When Sr2GeTe2S2 in P21/m is calculated with HSE06 with spin–orbit coupling, the equilibrium electron-hole pair density of the undoped crystal at 600 K is 2e+15 cm^-3 and the equilibrium electron-hole pair density of the undoped crystal at 900 K is 1e+17 cm^-3.
We ran r2SCAN with spin–orbit coupling on ZnIn2Se2S2 in P1 and found that its equilibrium electron-hole pair density of the undoped crystal at 900 K is 1.1e+15 cm^-3.
When GaAs is calculated with r2SCAN with spin–orbit coupling (remark: The undoped crystal's own electrons and holes change the coefficient by 10 μV/K or more up to 10¹⁸ per cm³ at 900 K, and the second set's often at heavier doping and lower temperature too. Those values hang on the gap, and on giving electrons and holes the same relaxation time. r2SCAN usually makes a gap too narrow. HSE06 gives these bands a gap of 1.26 eV), the equilibrium electron-hole pair density of the undoped crystal at 600 K is 1.6e+15 cm^-3 and the equilibrium electron-hole pair density of the undoped crystal at 900 K is 5.9e+16 cm^-3.
When TaS4 in C2/c is calculated with r2SCAN with spin–orbit coupling (remark: The undoped crystal's own electrons and holes change the coefficient by 10 μV/K or more up to 10¹⁸ per cm³ at 600 K and up to 10¹⁹ at 900 K, and the second set's often at heavier doping and lower temperature too. Those values hang on the gap, and on giving electrons and holes the same relaxation time. r2SCAN usually makes a gap too narrow. HSE06 gives these bands a gap of 1.29 eV), the equilibrium electron-hole pair density of the undoped crystal at 600 K is 2.9e+17 cm^-3 and the equilibrium electron-hole pair density of the undoped crystal at 900 K is 4.8e+18 cm^-3.
We ran HSE06 with spin–orbit coupling on GeAs2-type SiP2 and found that its equilibrium electron-hole pair density of the undoped crystal at 900 K is 1.7e+15 cm^-3.
We ran r2SCAN with spin–orbit coupling on In2SnTe in I-42d (remark: The undoped crystal's own electrons and holes change the coefficient by 10 μV/K or more up to 10¹⁹ per cm³ at 300 K, up to 10¹⁹ at 600 K and up to 10²⁰ at 900 K, and the second set's often at heavier doping and lower temperature too. Those values, of which some even have their sign reversed, hang on the gap, and on giving electrons and holes the same relaxation time. r2SCAN usually makes a gap too narrow. HSE06 gives these bands a gap of 0.19 eV) and found that its equilibrium electron-hole pair density of the undoped crystal at room temperature is 3.3e+17 cm^-3, its equilibrium electron-hole pair density of the undoped crystal at 600 K is 1.6e+18 cm^-3 and its equilibrium electron-hole pair density of the undoped crystal at 900 K is 4.6e+18 cm^-3.
When β-Ga2Se3 in Cc is calculated with r2SCAN with spin–orbit coupling, the equilibrium electron-hole pair density of the undoped crystal at 900 K is 2.6e+15 cm^-3.
When Cu2HgSnSeS3 in Cm is calculated with HSE06 with spin–orbit coupling, the equilibrium electron-hole pair density of the undoped crystal at 600 K is 4.3e+16 cm^-3 and the equilibrium electron-hole pair density of the undoped crystal at 900 K is 6.8e+17 cm^-3.